Computed values

| crystal | symmetry | functional | mean atomic volume [Å³/atom] |
|---|---|---|---|
| CaCuP | P63/mmc | DFT (PBEsol) | 17.8 |